Computed values

When an In atom (bonded to 6 O; 3.70 Å from the defect) at an O vacancy (charge +2; the missing O was bonded to 3 In and 1 Zn; nearest metals In at 2.1 Å, Zn at 2.2 Å, In at 2.4 Å, In at 2.9 Å and Ga at 3.0 Å) in InGaZnO4 in the amorphous phase is calculated with HSE06 on r²SCAN geometries (remark: such values missed their lab check, which had only other elements; a learned potential made the glass), the ¹¹⁵In NMR quadrupolar coupling parameter C_Q is 188 MHz.